At the DFT-PBEsol level, monoclinic NiAuSn$_2$ intermetallic (space group No. 11) shows an Au-site bond length averaged over the 9 nearest neighbours of 2.892 Å.